HSE06-D3(BJ)//r2SCAN+rVV10 predicts that the reaction [C4H7O2]* + MoO2Cl2 → Cl* + [C4H7O2]MoO2Cl at a full inhibitor layer of butanoic acid (bound by nPrCOOH + OH* → C4H7O2* + H2O; 3.4 per nm²) on a-SiO₂ with a surface OH coverage of 4.1 per nm² (surface cell area 1.45 nm²) (remark: not checked against measurements; one patch of a glass that a learned potential made; the slab has a lower form) has an energy of the transition state with respect to the separated reactants of 1.09 eV, a surface reaction barrier starting from the adsorbed state of 1.95 eV, a reaction energy to the adsorbed products, relative to the separated reactants of -0.59 eV and a reaction energy between isolated reactants and isolated products of 0.53 eV.